{"formula": "Ge at the Σ13 (320)[001] symmetric tilt grain boundary in fcc Cu", "case": "one solute atom per 0.69 nm²", "xc": "DFT-r2SCAN", "remark": "only its sign was checked against measurements", "free-surface minus interface segregation energy per solute atom (Rice-Wang, negative = embrittling), with the most stable site on either fracture surface [eV]": -0.72, "ΔW_sep (solute at its lowest-energy fracture-surface site) [J/m2]": -0.17}
{"formula": "Cl substituting for Cu at the coincidence interface of Al-terminated θ-CuAl2(001) with Ta-terminated WC-type TaN(0001)", "case": "one solute atom per 1.08 nm², matched at 3:15 surface cells, rotated by 15°, TaN strained by 0.1% and -3.7%", "xc": "DFT-r2SCAN", "remark": "this method missed its lab check; an idealized interface, with no sites tried inside the TaN; a lower, rearranged form isn't counted; may depend strongly on the coverage; the host has moments that may be an artifact; the conductor would break within itself first; the fracture surfaces are metastable", "Rice-Wang ΔW_sep per solute, solute retained on the cleaved CuAl2 surface (< 0 embrittling) [eV]": -2.07, "ΔW_sep/A, solute on the CuAl2 fracture surface [J/m2]": -0.31}
{"formula": "V at the Rh(111)/α-Al2O3(0001) coincidence interface with Al-terminated α-Al2O3", "case": "one solute per 0.75 nm² of interface, lattice-matched at 3:1 surface cells with a 30° twist, mismatch strain of -2.2% and -2.2% taken up by Al2O3", "xc": "DFT-PBEsol", "remark": "the same calculation in r2SCAN missed its lab check; an idealized interface, with no sites tried inside the Al2O3; the cell's two interfaces act on each other across the thin layer", "Rice-Wang embrittlement energy per solute atom, signed negative for embrittlers and positive for cohesion enhancers, solute ending up on the Rh fracture surface [eV]": -0.02}
{"formula": "Sn substituting for Si at the (113) twin boundary in C54 TiSi2", "case": "one solute atom per 0.72 nm², with a the shortest axis and c the longest", "xc": "RPBE", "remark": "not checked against measurements; the fracture surfaces are metastable", "free-surface minus interface segregation energy per solute atom (Rice-Wang, negative = embrittling), with the most stable site on either fracture surface [eV]": -0.66}
{"formula": "ruthenium at the coincidence-lattice interface between Mo(110) and the N-terminated (000-1) face of wurtzite-structure AlN", "case": "one solute per 0.84 nm² of interface, lattice-matched at 6:5 surface cells with a 19.5° twist, mismatch strain of 1.4% and -0.6% taken up by AlN", "xc": "DFT-r2SCAN", "remark": "this method missed its lab check; an idealized interface, with no sites tried inside the AlN", "Rice-Wang embrittlement energy per solute atom, signed negative for embrittlers and positive for cohesion enhancers, solute ending up on the Mo fracture surface [eV]": 0.02, "ΔW_sep (solute on the Mo fracture surface) [J/m2]": 0.00}
{"formula": "Ni at the coincidence interface of Rh(111) with Ti(0001)", "case": "one solute atom per 1.00 nm², matched at 16:13 surface cells, rotated by 13.9°, Ti strained by 1.6% and 1.6%", "xc": "DFT-r2SCAN", "remark": "this method missed its lab check; an idealized interface, with no sites tried inside the Ti; a lower structure may exist; the conductor would break within itself first", "Rice-Wang embrittlement energy per solute atom, signed negative for embrittlers and positive for cohesion enhancers, solute ending up on the Rh fracture surface [eV]": -0.05, "ΔW_sep (solute on the Rh fracture surface) [J/m2]": -0.01}
{"formula": "Mg substituting for Cu at the coincidence interface of Al-terminated θ-CuAl2(001) with TiN(001)", "case": "one solute atom per 0.72 nm², matched at 1:4 surface cells, rotated by 0°, TiN strained by 0.3% and 0.3%", "xc": "DFT-r2SCAN", "remark": "this method missed its lab check; an idealized interface, with no sites tried inside the TiN", "Rice-Wang ΔW_sep per solute, solute retained on the cleaved CuAl2 surface (< 0 embrittling) [eV]": -0.43, "ΔW_sep/A, solute on the CuAl2 fracture surface [J/m2]": -0.10}
{"formula": "W substituting for Al at the coincidence interface of Al3Sc(111) with N-terminated wurtzite AlN(000-1)", "case": "one solute atom per 1.16 nm², matched at 4:13 surface cells, rotated by 13.9°, AlN strained by 3.2% and 3.2%", "xc": "DFT-r2SCAN", "remark": "this method missed its lab check; an idealized interface, with no sites tried inside the AlN; the conductor would break within itself first; the fracture surfaces are metastable", "Rice-Wang ΔW_sep per solute, solute retained on the cleaved Al3Sc surface (< 0 embrittling) [eV]": 0.81, "ΔW_sep/A, solute on the Al3Sc fracture surface [J/m2]": 0.11}
{"formula": "lanthanum segregated at the Cu(111)∥Ru(0001) coincidence interface", "case": "1 solute per 0.72 nm², 13:12 surface unit cell match, twist angle 16.1°, Ru strain -2.7% and -2.7%", "xc": "DFT-PBEsol", "remark": "the same calculation in r2SCAN missed its lab check; an idealized interface, with no sites tried inside the Ru; the conductor would break within itself first", "Rice-Wang embrittlement energy per solute atom, signed negative for embrittlers and positive for cohesion enhancers, solute ending up on the Cu fracture surface [eV]": -1.91}
{"formula": "Ge at the coincidence interface of Cu(111) with Ta-terminated WC-type TaN(0001)", "case": "one solute atom per 0.66 nm², matched at 4:3 surface cells, rotated by 30°, TaN strained by -0.6% and -0.6%", "xc": "DFT-r2SCAN", "remark": "this method missed its lab check; an idealized interface, with no sites tried inside the TaN; the host has moments that may be an artifact; the conductor would break within itself first", "Rice-Wang ΔW_sep per solute, solute retained on the cleaved TaN surface (< 0 embrittling) [eV]": -0.69, "ΔW_sep/A, solute on the TaN fracture surface [J/m2]": -0.17}
{"formula": "interstitial carbon at the coincidence boundary between IrAl(110) and the O-terminated (0001) surface of α-quartz SiO2", "case": "one solute per 1.27 nm² of interface, lattice-matched at 10:6 surface cells with a 0° twist, mismatch strain of 1.4% and -0.6% taken up by SiO2", "xc": "DFT-r2SCAN", "remark": "this method missed its lab check; an idealized interface, with no sites tried inside the SiO2; the partner has distorted; the host has moments that may be an artifact; the conductor would break within itself first; the fracture surfaces are metastable; the bare oxygen-rich face may have a lower form", "Rice-Wang ΔW_sep per solute, solute retained on the cleaved IrAl surface (< 0 embrittling) [eV]": 0.68, "ΔW_sep/A, solute on the IrAl fracture surface [J/m2]": 0.09}
{"formula": "substitutional Sn on Cu sites at the (112)[1-10] symmetric tilt grain boundary of θ-phase CuAl2", "case": "1 solute atom per 0.83 nm²", "xc": "DFT-r2SCAN", "remark": "not checked against measurements; the fracture surfaces are metastable", "free-surface minus interface segregation energy per solute atom (Rice-Wang, negative = embrittling), with the most stable site on either fracture surface [eV]": -2.17, "ΔW_sep (solute at its lowest-energy fracture-surface site) [J/m2]": -0.42, "surface segregation energy from a substitutional site in bulk CuAl2, solute at its most stable site on either fracture surface (negative if bound) [eV]": -2.61}
{"formula": "interstitial O at the Σ5 (210)[001] symmetric tilt grain boundary in L12 Al3Sc", "case": "one solute atom per 1.12 nm²", "xc": "DFT-r2SCAN", "remark": "not checked against measurements", "free-surface minus interface segregation energy per solute atom (Rice-Wang, negative = embrittling), with the most stable site on either fracture surface [eV]": -0.92, "ΔW_sep (solute at its lowest-energy fracture-surface site) [J/m2]": -0.13}
{"formula": "Ru on the Co site at the CSL interface between Si-terminated CoSi2(111) and Ta-terminated TaN(0001) in the WC structure", "case": "one solute per 0.86 nm² of interface, lattice-matched at 7:12 surface cells with a 10.9° twist, mismatch strain of -2.2% and -2.2% taken up by TaN", "xc": "DFT-PBEsol", "remark": "the same calculation in r2SCAN missed its lab check; an idealized interface, with no sites tried inside the TaN; the conductor would break within itself first", "Rice-Wang ΔW_sep per solute, solute retained on the cleaved CoSi2 surface (< 0 embrittling) [eV]": 0.56}
{"formula": "S at the coincidence interface of Ru(0001) with Ti(0001)", "case": "one solute atom per 1.01 nm², matched at 16:13 surface cells, rotated by 13.9°, Ti strained by 2.2% and 2.2%", "xc": "DFT-r2SCAN", "remark": "this method missed its lab check; an idealized interface, with no sites tried inside the Ti; the conductor would break within itself first", "Rice-Wang embrittlement energy per solute atom, signed negative for embrittlers and positive for cohesion enhancers, solute ending up on the Ru fracture surface [eV]": -1.94, "ΔW_sep (solute on the Ru fracture surface) [J/m2]": -0.31}
{"formula": "Sb at the bcc Mo Σ5 (210)[001] symmetric tilt GB", "case": "1 solute atom per 0.89 nm²", "xc": "DFT-r2SCAN", "remark": "only its sign was checked against measurements", "Rice-Wang change in work of separation per solute atom, solute left in its as-cleaved position (negative if embrittling) [eV]": -1.93, "change in ideal work of separation per area, solute remaining where cleavage leaves it [J/m2]": -0.35}
{"formula": "Sb substituting for Si at the coincidence interface of tetragonal MoSi2(110) with O-terminated α-quartz SiO2(0001)", "case": "one solute atom per 1.59 nm², matched at 9:7 surface cells, rotated by 19°, SiO2 strained by 4.4% and 4%", "xc": "DFT-PBEsol", "remark": "the same calculation in r2SCAN missed its lab check; an idealized interface, with no sites tried inside the SiO2; the partner has distorted; the conductor would break within itself first; the fracture surfaces are metastable; the bare oxygen-rich face may have a lower form", "Rice-Wang ΔW_sep per solute, solute retained on the cleaved MoSi2 surface (< 0 embrittling) [eV]": -1.73}
{"formula": "Sb_Si substitution at the coincidence-site-lattice interface between tetragonal MoSi2(110) and bcc Ta(110)", "case": "1 solute per 1.06 nm², 3:7 surface unit cell match, twist angle 24.7°, Ta strain 1.4% and -3.1%", "xc": "DFT-r2SCAN", "remark": "this method missed its lab check; an idealized interface, with no sites tried inside the Ta; the conductor would break within itself first", "Rice-Wang ΔW_sep per solute, solute retained on the cleaved MoSi2 surface (< 0 embrittling) [eV]": -2.19, "ΔW_sep/A, solute on the MoSi2 fracture surface [J/m2]": -0.33}
{"formula": "Zr at the Σ3 (111)[1-10] symmetric tilt grain boundary in fcc Rh", "case": "one solute atom per 0.75 nm²", "xc": "RPBE", "remark": "only its sign in r2SCAN was checked against measurements", "free-surface minus interface segregation energy per solute atom (Rice-Wang, negative = embrittling), with the most stable site on either fracture surface [eV]": -0.30}
{"formula": "Ni at the (11-23)[1-100] symmetric tilt grain boundary in hcp Ru", "case": "one solute atom per 0.83 nm²", "xc": "RPBE", "remark": "only its sign in r2SCAN was checked against measurements", "Rice-Wang change in work of separation per solute atom, solute left in its as-cleaved position (negative if embrittling) [eV]": -0.42}
{"formula": "fcc Au Σ11 (113)[1-10] symmetric tilt grain boundary containing C solute", "case": "1 solute atom per 0.71 nm²", "xc": "DFT-r2SCAN", "remark": "only its sign was checked against measurements", "free-surface minus interface segregation energy per solute atom (Rice-Wang, negative = embrittling), with the most stable site on either fracture surface [eV]": -0.68, "ΔW_sep (solute at its lowest-energy fracture-surface site) [J/m2]": -0.15}
{"formula": "interstitial fluorine at the coincidence boundary between Al3Sc(111) and the O-terminated (0001) surface of α-quartz SiO2", "case": "one solute per 0.87 nm² of interface, lattice-matched at 3:4 surface cells with a 30° twist, mismatch strain of 1.7% and 1.7% taken up by SiO2", "xc": "RPBE", "remark": "the same calculation in r2SCAN missed its lab check; an idealized interface, with no sites tried inside the SiO2; the partner has distorted; a lower structure may exist; on the faces it's nearly two separate defects; the conductor would break within itself first; the fracture surfaces are metastable; the bare oxygen-rich face may have a lower form", "Rice-Wang ΔW_sep per solute, solute retained on the cleaved Al3Sc surface (< 0 embrittling) [eV]": -0.14}
{"formula": "Sn at the coincidence interface of Ir(111) with β-Si3N4(0001)", "case": "one solute atom per 1.60 nm², matched at 25:3 surface cells, rotated by 30°, Si3N4 strained by 3.2% and 3.2%", "xc": "RPBE", "remark": "the same calculation in r2SCAN missed its lab check; an idealized interface, with no sites tried inside the Si3N4; the fracture surfaces are metastable; includes a transfer of charge that parted faces wouldn't have", "Rice-Wang ΔW_sep per solute, solute retained on the cleaved Si3N4 surface (< 0 embrittling) [eV]": 0.43}
{"formula": "Cu substituting for Co at the coincidence interface of Si-terminated CoSi2(111) with N-terminated wurtzite AlN(000-1)", "case": "one solute per 1.10 nm² of interface, lattice-matched at 9:13 surface cells with a 13.9° twist, mismatch strain of 0.7% and 0.7% taken up by AlN", "xc": "DFT-PBEsol", "remark": "the same calculation in r2SCAN missed its lab check; an idealized interface, with no sites tried inside the AlN; the conductor would break within itself first; includes a transfer of charge that parted faces wouldn't have", "Rice-Wang ΔW_sep per solute, solute retained on the cleaved AlN surface (< 0 embrittling) [eV]": 0.41}